r2SCAN with HSE06 band edges predicts that the Re_Ga defect in CuAu-ordered Ga0.5Al0.5As (ordered alloy) (remark: spin-orbit coupling matters here, and is left out; less sure for a partly filled d or f shell) has a trap level Et − Ev (1+/0) of 0.62 eV and a trap depth Ec − Et (1+/0) of 1.23 eV.
rev-vdW-DF2 predicts that the reaction Ir(EtCp)(chd)* → Ir(cyclo[C(CHCH3)CHCHCHCH])(chd)* + H* on Ir(211) precovered with 5.5 H per nm² (1.82 nm² cell, chd: 1,3-cyclohexadiene) (remark: this method missed its lab check on clean surfaces' barriers) has a transition-state energy referenced to the vapor-phase reactant of -2.83 eV.
PBEsol on HSE06 geometries gives the Hg_Ga defect in zinc-blende GaP (q = 0, S = 1/2, approximate Cs symmetry) (remark: probably depends on the cell's size; sensitive to the k-mesh) a total spin-up minus spin-down population of the Ga atoms of 0.12 electrons, a total spin-up minus spin-down population of the Hg atoms of 0.04 electrons and a total spin-up minus spin-down population of the P atoms of 0.84 electrons.
HSE06 ΔSCF on r2SCAN+rVV10 geometries gives a C atom (in C8H24N4Ta; bonded to 3 H and N; one of 8 alike) of the adsorbed product of the step O-H* + Ta(NMe2)5 → O-Ta(NMe2)4* + HNMe2 on hydroxylated (001) surface of monoclinic ZrO2 with 7.5 bridging OH groups per nm² (θ = 0.93 nm⁻²) (remark: not checked against measurements; the product may have lower forms) a ΔEb C 1s relative to C bonded to 3 H and N in PDMAT vapor of -0.33 eV.